Computed values

When gaseous CrCl4 (name: chromium tetrachloride) is calculated with binary-encounter-Bethe (BEB) theory on Hartree-Fock orbitals with an ωB97M-V threshold (remark: not checked against measurements; its ionization threshold is unsure; Hartree-Fock's electronic state may differ from DFT's), the electron-impact ionization rate coefficient (Maxwellian electrons, kT = 2 eV) is 2.9e-16 m³/s, the electron-impact ionization rate coefficient (Maxwellian electrons, kT = 3 eV) is 2.7e-15 m³/s, the electron-impact ionization rate coefficient (Maxwellian electrons, kT = 5 eV) is 1.9e-14 m³/s and the electron-impact ionization rate coefficient (Maxwellian electrons, kT = 10 eV) is 1e-13 m³/s. When an O atom (bonded to 2 Ga and 1 Zn; 2.49 Å from the defect) at an O vacancy holding two H (charge 0; as two H on metals; the missing O was bonded to 3 Ga; nearest metals Ga at 1.9 Å, Ga at 2.0 Å, Ga at 2.4 Å, Ga at 3.3 Å and Ga at 3.4 Å) in amorphous ternary oxide containing gallium and zinc in a mole ratio of 2 to 1 is calculated with LAK on r²SCAN geometries (remark: such values missed their lab check; a learned potential made the glass), the quadrupole coupling C_Q of ¹⁷O is 5.34 MHz. When an O vacancy holding one H (charge 0; as H on metal; the missing O was bonded to 2 Ga and 1 Zn; nearest metals Ga at 1.8 Å, Ga at 2.0 Å, Zn at 2.4 Å, Ga at 3.1 Å and Ga at 3.1 Å) in amorphous ternary oxide containing gallium and zinc in a mole ratio of 5 to 1 is calculated with HSE06 on r²SCAN geometries (remark: not checked against measurements; a learned potential made the glass; this form is never the stable one in HSE06), the standard deviation of the whole ESR pattern from In, Ga and H hyperfine splittings is 44.5 mT, the standard deviation of the whole ESR pattern from In, Ga and H hyperfine splittings (without the nucleus that adds most) is 21.4 mT and the participation ratio of the spin (as a share of a cell of about 170 atoms) is 0.042. We ran ωB97M-V/C-PCM//B3LYP-D4 with no outer waters on the aqueous equilibrium [Ga(H2O)6]³⁺ + HO2⁻ ⇌ [Ga(HO2)(H2O)5]²⁺ + H2O (ligand, in any protonation state: peroxide) (remark: the same calculation in ωB97M-V/SMD missed its lab check) and found that its log10 of the binding constant at 25 °C is 31.9. When a vacancy of Ge next to a vacancy of O in rutile GeO2 (space group P42/mnm) (charge -1, spin 1/2, about Cs symmetry, nucleus: O with 3 Ge at 1.87 to 1.92 Å, 2.65 Å from the atom with the most spin, mean of 2 alike) is calculated with r²SCAN on HSE06 geometries, the quadrupole coupling eQVzz/h of ¹⁷O is 7.32 MHz and the net spin on the atom (in its Voronoi cell) is 0.023 electrons. When the band of the Si-O stretch of OH bonded to Si (mixed with the antisymmetric Si-N stretch of NH bonded to two Si; motion of the slab's own bonds; 15 modes per cell) on (0001) surface of β-Si<sub>3</sub>N<sub>4</sub> bearing 6.0 OH and 6.0 NH per square nanometer (1.5 nm² cell) is calculated with rev-vdW-DF2 (remark: such values missed their lab check in r2SCAN+rVV10), the harmonic wavenumber (intensity-weighted mean) is 909 cm-1. When electron-impact cracking of TiO(OH) gas to TiO⁺ + OH + 2e⁻ is calculated with B2GP-PLYP-D3(BJ)//ωB97X-D3(BJ) (remark: not checked against measurements), the thermochemical threshold energy at 0 K is 11.37 eV. When the reaction CF3C2H4SH → C3H4F3S* + H* (by S-H scission) on bare Ru(0001) (1.01 nm² cell) is calculated with r²SCAN+rVV10 (remark: not checked against measurements), the reaction energy (from the separated reactants to the adsorbed products) is -3.33 eV. We ran DFT (PBEsol) on Al<sub>0.67</sub>Sc<sub>0.33</sub>N:P (wurtzite, 2.08% of anion sites substituted) (stress-free, one quasi-random Al32Sc16PN47 cell) (remark: the same calculation in r2SCAN+rVV10 missed its lab check) and found that its optical permittivity perpendicular to c is 5.53 and its optical permittivity along c is 5.89. We ran r²SCAN on r²SCAN+rVV10 geometries on one CO molecule in a-SiC:H (42 at.% H, Si<sub>40</sub>C<sub>44</sub>H<sub>60</sub>) (at one cell's lowest site, centred 2.08 Å from the nearest atom of the undisturbed glass, closest contact C to H 2.01 Å) (remark: not checked against measurements; the glass is a bond-switching model; for the intact gas, which may also react with the glass) and found that its solution energy (from the free gas, negative if bound) is 0.55 eV. We ran HSE06 hybrid DFT on Pd on Ga's site in zinc-blende GaAs (space group F-43m) and found that its distance from the Pd atom to its nearest neighbour, As (charge -2) is 2.40 Å and its displacement of the Pd atom from the lattice site (charge -2) is 0.03 Å. When AlN in the flat-layer P6_3/mmc-type hexagonal structure (planarity imposed), 16.7% of cation sites occupied by Lu (clamped to the wurtzite phase's (0001) plane at -2% biaxial strain, one quasi-random Al40Lu8N48 cell) is calculated with HSE06 on r²SCAN+rVV10 geometries (remark: not checked against measurements), the highest filled level relative to the wurtzite film's (aligned at the anions) is 1.31 eV and the lowest empty level relative to the wurtzite film's (aligned at the anions) is -0.17 eV. We ran B2GP-PLYP-D3(BJ)//ωB97X-D3(BJ) on vapor-phase CH<sub>3</sub>CF=CH<sub>2</sub> splitting into neutral CH<sub>3</sub>CCH<sub>2</sub> and F fragments (parent molecule: 2-fluoropropene) (remark: not checked against measurements) and found that its bond dissociation energy at 0 K is 5.26 eV. When SiH2OC(CH3)(CHC(CH3)(O)) adsorbed on Ni/Si-terminated NiSi(010) (axes b < a < c) is calculated with r²SCAN+rVV10//rev-vdW-DF2 (remark: the same calculation in rev-vdW-DF2 missed its lab check; some starts fell apart, so it may be short-lived), the formation energy (against CH4(g), H2O(g), SiH4(g) and H2(g)) is 1.97 eV. When the appearance of I⁺ from gaseous GeHI<sub>3</sub> under electron impact (co-products: GeHI<sub>2</sub> + 2 e⁻) is calculated with r²SCAN-D4//ωB97X-D3(BJ) (remark: not checked against measurements), the thermochemical threshold energy at 0 K is 12.81 eV. We ran ωB97M-V//ωB97X-D3(BJ) on the gas-phase ion-pair formation e⁻ + MoCl4(PMe3)2 → MoCl4(PMe3)⁻ + PMe3⁺ + e⁻ (remark: not checked against measurements) and found that its thermochemical threshold energy at 0 K is 6.31 eV. We ran r2SCAN meta-GGA on an hcp Ti(0001) interlayer of 4 atomic planes between fcc Ir(111) leads (listed from the bottom up, matched at 16:13:16 surface cells, strained by up to 1.8%, each crystal's close-packed rows turned from the last one's by 14° then 14°, the two leads twinned) (remark: an idealized interface) and found that its interlayer spacing (between the lower Ir and the Ti) is 2.17 Å and its shortest Ir-Ti distance (between the lower Ir and the Ti) is 2.38 Å. We ran r2SCAN meta-GGA on diffusion of the Si vacancy in bulk C11b MoSi2 (remark: not checked against measurements) and found that its migration barrier is 0.58 eV. When Be on C's site in C (space group Fd-3m) (charge -2, no free-carrier scattering, 1e20 defects/cm³) is calculated with HSE06 (partly with r²SCAN force constants) + T-matrix and Boltzmann transport (remark: the same calculation in r2SCAN missed its lab check on dopants that give free carriers; from a small supercell, whose images affect the defect strongly), the mean phonon-defect scattering rate from the force-constant change alone (4 THz) is 0.055 ns⁻¹, the mean phonon-defect scattering rate from the force-constant change alone (6 THz) is 0.28 ns⁻¹, the mean phonon-defect scattering rate from the force-constant change alone (8 THz) is 0.95 ns⁻¹, the mean phonon-defect scattering rate from the force-constant change alone (12 THz) is 6.7 ns⁻¹, the mean phonon-defect scattering rate from the force-constant change alone (16 THz) is 63 ns⁻¹ and the mean phonon-defect scattering rate from the force-constant change alone (24 THz) is 75 ns⁻¹. When wurtzite AlN with 16.7% Ca and 16.7% Zr on the cation sublattice ((0001) film at -2% biaxial strain, one quasi-random Al32Ca8Zr8N48 cell) is calculated with DFT (PBEsol) (remark: not checked against measurements), the static permittivity perpendicular to c (at fixed strain) is 10.81 and the static permittivity along c (at fixed strain) is 13.08. When the gas-phase dissociative ionization e⁻ + Rh(CNMe) → Rh + CNMe⁺ + 2 e⁻ (CNMe: methyl isocyanide) is calculated with ωB97M-V//ωB97X-D3(BJ) (remark: not checked against measurements; a ground state's spin is unsure; an atom's spin-orbit lowering may be too small), the thermochemical threshold energy at 0 K is 13.55 eV. We ran transition-state theory on HSE06-D3(BJ)//r²SCAN+rVV10 on the reaction O-H* + Ru(EtCp)2 → O-Ru(EtCp)* + EtCpH (Ru(EtCp)2 = bis(ethylcyclopentadienyl)ruthenium) at a full inhibitor layer of bis(dimethylamino)dimethylsilane (bound by SiMe2(NMe2)2 + H* → SiC4H12N* + C2H7N; 0.7 per nm²) on model SiOCH: methylated a-SiO<sub>2</sub>, 2.8 Si-CH<sub>3</sub> nm⁻², 1.4 OH nm⁻² (1.45 nm² cell, gas at 10 Pa) (remark: not checked against measurements; an unconfirmed saddle; one patch of a glass that a learned potential made; the slab may have a lower form; with estimated vibrations) and found that its log10 of the net rate per site in s⁻¹, ignoring competing reactions (150 °C) is -23.9, its log10 of the net rate per site in s⁻¹, ignoring competing reactions (250 °C) is -18.6 and its log10 of the net rate per site in s⁻¹, ignoring competing reactions (350 °C) is -15.5. We ran transition-state theory on optB88-vdW//r²SCAN+rVV10 on the reaction aniline → NHPh* + H* (by N-H scission) on amorphous Al<sub>2</sub>O<sub>3</sub> surface with an OH density of 7.2 nm⁻² (1.11 nm² cell, gas at 10 Pa) (remark: r2SCAN+rVV10 missed its lab check on sticking probabilities; one patch of a glass that a learned potential made; other bonds change too; the slab has a lower form; with estimated vibrations) and found that its log10 of the rate constant of the reaction from the adsorbed state in s⁻¹ (250 °C) is 0.6. When tetrakis(dimethylamido)hafnium adsorbed on a full inhibitor layer of butanethiol (bound by BuSH → C4H9S* + ½ H2; 6.1 per nm²) on bare Cu(111) surface (1.48 nm² cell) is calculated with transition-state theory on optB88-vdW//r²SCAN+rVV10 (remark: not checked against measurements; with estimated vibrations), the log10 of the rate constant of molecular desorption in s⁻¹ (150 °C) is 11.9.